Computed values

1. an O vacancy near the interface of amorphous HfO2 on amorphous In3GaZn2O8, 2.5 Å into the amorphous In3GaZn2O8 from interface 1, at a site bonded to 3 In + 1 Zn: TASK (remark: one site in one model; a metastable level in HSE06; the glass itself may hold the carrier; a lower structure may be missing; the same calculation in HSE06 missed its lab check) transition level above valence band of amorphous In3GaZn2O8 (+2/+1) 1.71 eV
2. an In vacancy near the interface of amorphous Al2O3 on amorphous In3GaZn2O8, 2.3 Å into the amorphous In3GaZn2O8 from interface 1: TASK (remark: one site in one model; the glass itself may hold the carrier; the defect moves or rebonds away from this site; includes a wider rearrangement of the stack; the same calculation in HSE06 missed its lab check) transition level above valence band of amorphous In3GaZn2O8 (+2/+1) 0.21 eV